DFT results

RhTi<sub>3</sub>Se<sub>6</sub> (0001) surface (R-3) by RPBE -> ΔE_H (RPBE) 0.06 eV
CuGe2As3 (Cc) by RPBE -> ΔE_H (RPBE) -0.42 eV
LiRhCdSn (P6<sub>3</sub>mc) by RPBE (remark: −0.17 eV on another face) -> ΔE_H (RPBE) -0.45 eV
LaNi<sub>7</sub>Pt<sub>48</sub>Zn<sub>7</sub>Al (111) surface (F-43m) by RPBE -> ΔE_H (RPBE) -0.34 eV, OH adsorption energy (RPBE) -0.31 eV, E<sub>ads</sub>(H) − E<sub>ads</sub>(OH) (RPBE) -0.03 eV
Ni5AlTe2 (I4/mmm), (001) surface by RPBE -> ΔE_H (RPBE) -0.18 eV
ruthenium monosilicide (107) surface (I4/mmm), slab: large by RPBE -> ΔE_H (RPBE) -0.61 eV
Zr4Ge4Sb3As (P4mm), (001) surface by RPBE -> ΔE_H (RPBE) -0.07 eV
Co<sub>2</sub>FeAl (110) surface (P4/mmm) by RPBE -> ΔE_H (RPBE) -0.52 eV, ΔE_N (RPBE) -0.45 eV, ΔE_H* − ΔE_N* (RPBE) -0.07 eV
ThRu<sub>2</sub>Si<sub>2</sub> (Fddd), slab: large by RPBE -> ΔE_H (RPBE) -0.53 eV
Mn2Pd9Br (P-4m2), (001) surface, slab: large by RPBE -> ΔE_H (RPBE) -0.04 eV
Ta<sub>4</sub>Ru<sub>5</sub> (001) surface (I4/mmm), slab: large by RPBE -> ΔE_H (RPBE) -0.44 eV
TaNi2Te2 (Pnma), (010) surface by RPBE -> ΔE_H (RPBE) -0.41 eV, ΔE_S (RPBE) -1.50 eV, ΔE_H* − ΔE_S* (RPBE) 1.09 eV
VCoTe2(10-11) (P-3m1), slab: large by RPBE -> ΔE_H (RPBE) 0.13 eV, OH adsorption energy (RPBE) -0.85 eV, E<sub>ads</sub>(H) − E<sub>ads</sub>(OH) (RPBE) 0.98 eV
Rh<sub>7</sub>CuGe<sub>8</sub> (021) surface (Pm) by RPBE -> ΔE_H (RPBE) -0.16 eV
NaGa<sub>3</sub>Ge (P4/mmm) by RPBE (remark: relaxed again to a volume 10% larger than its try's) -> ΔE_H (RPBE) 0.08 eV, OH adsorption energy (RPBE) -0.34 eV, E<sub>ads</sub>(H) − E<sub>ads</sub>(OH) (RPBE) 0.41 eV
NiPtGe<sub>3</sub> (0001) surface (P-3m1) by RPBE -> ΔE_H (RPBE) 0.02 eV
TiTa<sub>3</sub>Hg (001) surface (P4/nmm) by RPBE -> ΔE_H (RPBE) 0.42 eV, OH adsorption energy (RPBE) 0.69 eV, E<sub>ads</sub>(H) − E<sub>ads</sub>(OH) (RPBE) -0.27 eV
Cu<sub>3</sub>S<sub>2</sub> (0001) surface (R-3m), slab: large by RPBE -> ΔE_H (RPBE) 0.55 eV
IrAu<sub>7</sub>Zn<sub>8</sub>Sn<sub>8</sub> (112) surface (P-42m) by RPBE (remark: relaxed again to a volume 8% larger than its try's) -> ΔE_H (RPBE) -0.35 eV, ΔE_S (RPBE) -0.21 eV, ΔE_H* − ΔE_S* (RPBE) -0.14 eV
CaPd<sub>4</sub>Al (001) surface (P4/mmm) by RPBE -> ΔE_H (RPBE) -0.42 eV
Ti<sub>3</sub>Ag<sub>2</sub>ZnGa<sub>6</sub> (113) surface (P4/mmm), slab: large by RPBE -> ΔE_H (RPBE) -0.21 eV
ThCu<sub>2</sub>As<sub>2</sub> (Pnma), slab: large by RPBE (remark: −0.15 eV on another face) -> ΔE_H (RPBE) -0.83 eV
Pd5B (P21/c) by RPBE -> ΔE_H (RPBE) -0.27 eV, OH adsorption energy (RPBE) -0.14 eV, E<sub>ads</sub>(H) − E<sub>ads</sub>(OH) (RPBE) -0.13 eV
Nb<sub>9</sub>Ir<sub>26</sub>Zn<sub>9</sub> (001) surface (C2/m), slab: large by RPBE -> ΔE_H (RPBE) -0.02 eV